Calculated properties

| Formula | System | Functional | Remark | Result |
|---|---|---|---|---|
| bare (110) surface of NiAl | ordered monolayer of the phosphonic acid C12H24F3O3P (R-PO(OH)2 → RPO3H* + ½ H2, R = 12,12,12-trifluorododecyl), coverage 4.33 molecules nm⁻², 1 per surface cell | BEEF-vdW on rev-vdW-DF2 geometries | not checked against measurements | energy of reaction per attached molecule starting from the unfunctionalised substrate and the gas (negative if downhill) -2.94 eV; WF of the uncoated surface 4.93 eV |
| N_O defect near the interface between amorphous Al2O3 and the amorphous InGa3Zn2O8 beneath it | 0.2 Å deep in a-InGa3Zn2O8, measured from interface 1 | TASK | one site in one model; one charge is only metastable; the glass itself may hold the carrier; a nearby site is lower; a lower state of another sort isn't counted; includes a wider rearrangement of the stack; an unsure charge correction; the same calculation in HSE06 missed its lab check | Fermi level above the amorphous InGa3Zn2O8 VBM at which charge states +5 and +4 have equal formation energy -0.41 eV |
| amorphous LaAlO3 | reaction La-O + HBr → La-Br + H-O of one molecule with one La-O bond, at one 2.79 Å bond picked for a low transition state, with the attacked La bonded to 6 O, and the leaving O to 4 La at angles of 87°, 127° and 130° to the bond, before the molecule comes | r2SCAN+rVV10 | a learned potential made the glass | net charge on the attacked La by Bader partitioning 2.12 e; Bader charge q(O) of the leaving atom -1.36 e |
| gaseous Ir(CO)(NH3) | name: ammine(carbonyl)iridium | G0W0@ωB97X-D3(BJ)//ωB97X-D3(BJ) | not checked against measurements | binding energy of occupied level 13 counted down from the HOMO, degenerate levels counted once 33.2 eV |
| reactant-side complex (gas-phase insertion, SnCl2 + SiCl2 → Sn(SiCl3)Cl) | singlet state | r2SCAN-D4//ωB97X-D3(BJ) | not checked against measurements | H(298 K) − ΣH(free reactants, 298 K) -73.6 kJ mol⁻¹ |
| amorphous In-Zn oxide (In:Zn = 1:5) | Zn atom (bonded to 4 O; 3.99 Å from the defect) at interstitial H (charge -1; as a hydroxyl; nearest metals Zn at 2.4 Å, Zn at 2.5 Å, Zn at 2.7 Å, Zn at 2.8 Å and In at 2.8 Å) | r²SCAN | such values missed their lab check; a learned potential made the glass; it may ionize in a larger cell; metals trap two of the electrons, and in HSE06 such forms are almost never as stable as charge +1; includes a lasting rearrangement of the glass | ⁶⁷Zn quadrupole coupling constant (C_Q) 24.6 MHz; asymmetry parameter η of the electric field gradient tensor 0.45 |
| 3-atom Co cluster adsorbed on H-passivated Ge(100)-2×1, one H bonded to every dimer atom | putative ground state, reactive adsorption included | GGA-PBEsol | the same calculation in r2SCAN+rVV10 missed its lab check; an atom lies within the surface; includes the cost of raising sunken adatoms to the surface; it reacts with the surface, and a lower structure may well be missing | per-atom dissociation energy of the supported cluster into isolated adatoms 0.61 eV |
| a-In–Ga–Zn–O with cation ratio In:Ga:Zn = 1:3:2 | metal atom (of those within 4 Å) whose 1s level changes most at interstitial H (charge +1) | LAK on r2SCAN geometries | such values missed their lab check; a learned potential made the glass; some sites include a lasting rearrangement of the glass | average magnitude of C_Q(⁶⁷Zn) over 15 such Zn sites 28.5 MHz; smallest absolute ⁶⁷Zn quadrupole coupling constant C_Q among 15 sites occupied by Zn 16.5 MHz; largest absolute ⁶⁷Zn quadrupole coupling constant C_Q among 15 sites occupied by Zn 52.7 MHz; site-to-site variation in the absolute ⁶⁷Zn quadrupole coupling constant C_Q (1σ, 15 zinc sites) 11.2 MHz; site-averaged magnitude of the ⁷¹Ga NMR quadrupolar coupling C_Q (15 such Ga sites) 17.5 MHz; lower end of the range of unsigned ⁷¹Ga quadrupole couplings C_Q at 15 such gallium sites 5.7 MHz |